Simulation summary

crystal  symmetry  system  functional  remark  result
HfZrN2  Pm  C substituting for N (site 2 of 6), 16.7% C  LAK  -  density of states within about 0.4 eV of the Fermi energy 0.278 states/eV per atom
indium (In)  -  slab model of the (110) surface, ~13 Å thick, outermost In replaced by W  DFT (LDA)  -  density of states within about 0.2 eV of the Fermi energy 1.153 states/eV per atom
CoCuAs₄  P1̄, No. 2  -  PET-OMat-S (machine-learned potential)  -  softest optical mode frequency at q = 0 (negative if unstable) 74.53 cm^-1
SiGe  P-3m1  -  DFT-PBE  -  lattice parameter a 3.951 angstrom; c-axis length 6.527 angstrom
titanium dioxide (TiO₂)  Pnma, No. 62  (010) slab, 5.5 Å thick film  DFT (LDA)  -  mean nearest-neighbour distance 1.796 angstrom; slab thickness d between the centres of the outermost atoms 4.917 angstrom; minimum interatomic distance 1.791 angstrom
TiSn₂S₆  C2/m, No. 12  two-dimensional structure, 1-layer-thick film  PBE+D3(BJ)  -  conduction band minimum below the vacuum level 5.8 eV
MnGaAlSe4  R3m  sheet, 1 layer  PBE+D3(BJ)  doubtful  E_vac − E_F 3.7 eV
β-tin-type indium antimonide  -  (100) slab, 5.8 Å thick film  DFT-PBEsol  -  surface formation energy 0.3 J m⁻²
lead sulfite (PbSO₃)  Pnma, No. 62  (001) slab, 6.8 Å thick film  DFT (LDA)  doubtful: it includes the strain energy of another functional's geometry  surface formation energy 0.4 J m⁻²
SrSn₃  Pm3̄m, No. 221  -  DFT-PBE  -  average volume per atom 29 Å³ per atom
Fe3Ni2  C2/m  -  DFT-PBEsol  -  E_form 0.0 eV/atom
carbon (C)  -  substitutional phosphorus atom (P(C)) in a sheet, site fraction 1/32  DFT-r2SCAN  -  conduction band minimum below the vacuum level 4.1 eV
SrSbBr  Fdd2, No. 43  (100) slab, 6.2 Å thick film  DFT-PBEsol  doubtful: the cells may differ in a second way, such as a distortion that only some of them made, so their differences needn't come from the stated change  surface formation energy -0.3 J m⁻²
WMoCuAl₅  P4/mmm, No. 123  neutral copper-on-tungsten antisite defect (Cu(W)), 32 atoms/cell  DFT-PBEsol  -  average outward relaxation of the first-neighbor shell around the defect 0.001 angstrom; largest atomic shift in the host crystal 0.096 angstrom
NaLiTaNbO₆  R3, No. 146  -  DFT (LDA)  doubtful: it includes the strain energy of another functional's geometry  E_form -2.9 eV/atom
HZO (HfZrO₄)  P4̄2₁m, No. 113  (001) slab, 6.4 Å thick film  DFT-PBE  doubtful: it includes the strain energy of another functional's geometry  surface formation energy 1.4 J m⁻²